First-principles data

We ran r2SCAN on an O atom (bonded to 3 In and 1 Ga; 3.99 Å from the defect) at an O vacancy (charge 0; the missing O was bonded to 2 In and 2 Zn; nearest metals Zn at 1.5 Å, In at 1.9 Å, In at 2.0 Å, Zn at 2.9 Å and Zn at 3.5 Å) in amorphous In-Ga-Zn oxide (In:Ga:Zn = 5:1:3) (remark: such values missed their lab check; a learned potential made the glass; the structure isn't a minimum in HSE06) and found that its C_Q (e²qQ/h) of ¹⁷O is 2.73 MHz and its η_Q is 0.43.

We ran r2SCAN on an O atom (bonded to 3 In; 2.78 Å from the defect) at an O vacancy (charge +2; the missing O was bonded to 2 In and 1 Ga; nearest metals In at 2.3 Å, Ga at 2.6 Å, In at 2.8 Å, Zn at 3.0 Å and In at 3.8 Å) in amorphous In-Ga-Zn oxide (In:Ga:Zn = 4:1:1) (remark: such values missed their lab check; a learned potential made the glass) and found that its C_Q (e²qQ/h) of ¹⁷O is 5.56 MHz and its η_Q is 0.68.

When an O atom (neighbours Ga at 1.84 Å (which has 4 O), Ga at 1.98 Å (5 O), In at 2.14 Å (6 O); 2.47 Å from the defect) at interstitial H (charge -1; as H on metal; nearest metals Ga at 1.8 Å, In at 1.9 Å, Zn at 3.0 Å, In at 3.4 Å and In at 3.4 Å) in amorphous In-Ga-Zn oxide (In:Ga:Zn = 3:1:1) is calculated with r2SCAN (remark: such values missed their lab check; a learned potential made the glass; usually not the lowest form at this charge), the C_Q (e²qQ/h) of ¹⁷O is 3.50 MHz and the η_Q is 0.66.

When an O atom (bonded to 2 Ga and 1 Zn at 1.82 to 1.94 Å) in amorphous gallium-zinc oxide (5:1 Ga:Zn) (defect-free, quenched sample 3) is calculated with HSE06 on r2SCAN geometries (remark: such values missed their lab check; a learned potential made the glass), the C_Q (e²qQ/h) of ¹⁷O is 5.59 MHz.

We ran HSE06 on r2SCAN geometries on an O atom (bonded to 3 In and 1 Ga; 3.42 Å from the defect) at an O vacancy (charge +2; the missing O was bonded to 1 Ga and 3 Zn; nearest metals Zn at 2.3 Å, Zn at 2.4 Å, Zn at 2.6 Å, Ga at 3.0 Å and Zn at 3.4 Å) in amorphous indium gallium zinc oxide with an atomic ratio of In:Ga:Zn = 2:1:3 (remark: such values missed their lab check; a learned potential made the glass) and found that its C_Q (e²qQ/h) of ¹⁷O is -2.87 MHz.

When an O atom (bonded to 1 In and 2 Ga; 3.69 Å from the defect) at an O vacancy (charge +2; the missing O was bonded to 1 In and 2 Ga; nearest metals Ga at 2.1 Å, In at 2.3 Å, Ga at 3.1 Å, Ga at 3.5 Å and In at 3.6 Å) in amorphous indium-gallium oxide (1:5 In:Ga) is calculated with HSE06 on r2SCAN geometries (remark: such values missed their lab check; a learned potential made the glass), the C_Q (e²qQ/h) of ¹⁷O is 6.34 MHz.

We ran r2SCAN on an O atom (bonded to 2 In, 1 Ga and 1 Zn; 2.99 Å from the defect) at an O vacancy (charge 0; the missing O was bonded to 3 In and 1 Zn; nearest metals In at 2.0 Å, Zn at 2.4 Å, In at 2.5 Å, In at 2.5 Å and In at 3.0 Å) in amorphous indium gallium zinc oxide with an atomic ratio of In:Ga:Zn = 1:3:6 (remark: such values missed their lab check; a learned potential made the glass; it may ionize in a larger cell) and found that its C_Q (e²qQ/h) of ¹⁷O is 1.89 MHz and its η_Q is 0.23.

When an O atom (bonded to 3 In and 1 Zn; 2.93 Å from the defect) at an O vacancy holding two H (charge +2; as one H on metal and a hydroxyl; the missing O was bonded to 2 In and 1 Zn; nearest metals Zn at 1.8 Å, In at 2.2 Å, In at 2.5 Å, In at 3.4 Å and In at 3.4 Å) in amorphous indium-zinc oxide (5:1 In:Zn) is calculated with LAK on r2SCAN geometries (remark: such values missed their lab check; a learned potential made the glass), the C_Q (e²qQ/h) of ¹⁷O is -1.54 MHz.